First-principles data

Formula & Symmetry & Case & Functional & Remark & Result \\
\hline
SrAuPtSi2 & I-4m2 & on the lattice of SrAuCuSi2 & r²SCAN+SOC & - & density of states within about 0.2 eV of the Fermi energy 0.448 states/eV per atom \\
MnIr7 & Fm-3m & - & r2SCAN & not the ground state; without LO-TO splitting & highest optical phonon frequency at Γ 221 cm^-1 \\
trigonal Cd5ZnS2Te4 & No. 156 & - & PBEsol & - & formation energy from the elements -0.4 eV atom⁻¹ \\
monoclinic NaZn2AlSe3S & No. 8 & - & r2SCAN & doubtful & hole effective mass (harmonic mean over directions) 0.949 m₀ \\
Ti2W2Co2CuPt & Fmmm & - & r²SCAN+rVV10 & - & density of states within about 0.4 eV of the Fermi energy 0.866 states/eV per atom \\
AgLiZnTe2 & P3m1 & - & SevenNet-l3i5 (machine-learned potential) & - & average volume per atom 26 Å^3/atom \\
triclinic Mg4Al3GaAs4O4 & No. 1 & - & HSE06 & - & average volume per atom 17 Å^3/atom \\
orthorhombic YHfB4 & No. 71 & - & SevenNet-0 (machine-learned potential) & - & formation energy from the elements -0.8 eV atom⁻¹ \\
orthorhombic RbCu2VS4 & No. 40 & shear strain of +6.75% between the [100] and [010] directions & PBEsol & - & E_strained − E_unstrained 1.573 meV/atom; shear component of the stress tensor 0.361 GPa \\
rhombohedral In3N2 & No. 166 & - & HSE06+D3(BJ) & - & elastic modulus C33 263.9 GPa; elastic modulus C44 51.43 GPa; νH 0.276 \\
tetragonal BeO & No. 136 & - & HSE06 & - & median ħω of optical transitions 16.30 eV \\
Bi2SeS & R3m & - & r2SCAN & - & computed band gap Eg 0.0 eV \\
hexagonal AgCuGa2O4 & No. 187 & (0001) plane strained biaxially by -1.2% & HSE06 & - & unit-cell edge length a 2.953 Å; length of lattice vector c 11.95 Å; density ρ 6.896 g/cm3; average nearest-neighbor distance ⟨dNN⟩ 1.949 Å; minimum first-shell coordination distance d_min of Ga 1.982 Å; maximum distance from Ga to its first-shell neighbors 1.983 Å \\
tetragonal Ca4SbAs & No. 123 & - & HSE12 & - & bulk modulus K 39 GPa \\
CuAgCoBr4 & I-4 & +3% uniaxial strain along [110] & HSE06 & - & wavenumber of the lowest-lying optical phonon at the Brillouin zone centre (negative if imaginary) 36.05 cm^-1 \\
GaAsSSe3 & P1 & on the lattice of GaPSSe3 & DSH & - & computed Eg (direct) 2.579 eV \\